Simulation summary

1. ordered Mg0.5Zn4.5Ag [P6/mmm]: r2SCAN distance between the nearest silver and zinc atoms 2.51 Å, Zn–Zn nearest-neighbor distance 2.62 Å, Mg–Mg nearest-neighbor distance 2.85 Å
2. KYbSe2 (potassium ytterbium selenide) [R-3m]: r2SCAN+rVV10 modulus of rigidity (G) 22.9 GPa, E-modulus 57.6 GPa, Poisson's coefficient ν 0.26, density 5.48 g/cm3, bulk modulus of elasticity 39.6 GPa, Ranganathan–Ostoja-Starzewski anisotropy index 1.0
3. Cu5S2Cl2 [C2/m]: r2SCAN distance between the nearest copper and sulfur atoms 2.21 Å, distance between the nearest copper and chlorine atoms 2.31 Å
4. Nb4SnB2P [P-6m2]: r2SCAN Nb 4d partial density of states at the Fermi level per eV per Nb atom 0.62, Sn 5s partial density of states at the Fermi level per eV per Sn atom 0.024, Sn 5p partial density of states at the Fermi level per eV per Sn atom 0.23, B 2p partial density of states at the Fermi level per eV per B atom 0.059, P 3p partial density of states at the Fermi level per eV per P atom 0.055